Computed values

At the RPBE on r²SCAN geometries level, manganese at the ruthenium position in RuSi (Pm-3m, no. 221) (chemical-potential range limited by precipitation of the pure elements or by vacancies forming spontaneously, without other compounds as competing phases) (remark: not checked against measurements) shows a defect formation energy of dissolved Mn, Ru-rich chemical potentials, bulk Mn reference of -0.27 eV and a defect formation energy of dissolved Mn, Si-rich chemical potentials, bulk Mn reference of -0.74 eV.

At the rev-vdW-DF2 level, the reaction Ir(MeCp)(cod)* → Ir(cyclo[CCH2CH2CHCHCH2CH2CH])(MeCp)* + H* on Ir(211) precovered with 7.7 NH per nm² (1.82 nm² cell, cod: 1,5-cyclooctadiene) (remark: this method missed its lab check on clean surfaces' barriers; DFT didn't follow the whole path; it binds differently on the clean surface) shows a change in transition-state energy from the clean surface, with both energies relative to the gas of 3.91 eV.